pristine hexagonal La2O3(0001), O atom (bonded to C, and to La of the surface; accepting an H bond from O) of intact adsorbed acetylacetone (enol), areal coverage of 0.83 per square nanometer | r2SCAN ΔSCF on r2SCAN+rVV10 geometries (remark: its lab check passed, but had no case like this; the substrate's O line converged slowly; at best metastable, as a reacted form is lower) | ΔBE_initial(O 1s) vs. substrate peak: 1.11 eV